Simulation summary

We ran PBEsol on the (100) face of beta-MoB (9.4 Å film) and found that its surface energy γ is 4.09 J m-2.

We ran PBEsol on Ca incorporated on the Mg sublattice in MgTiZn (space group P4/nmm, #129) (1 in 8) and found that its ΔE_sub is 0.22 eV.